Calculated properties

When HfCoCuAl (#25) (on the lattice of TiCoCuAl) is calculated with PBEsol+DMFT (remark: doubtful: differences from other cells or methods may come from unequal k-meshes, smearings or other settings), the m*/m_band is 1.195.
We ran PBEsol+DMFT on NbZrN (#129) (remark: doubtful: differences from other cells or methods may come from unequal k-meshes, smearings or other settings) and found that its m*/m_band is 1.048.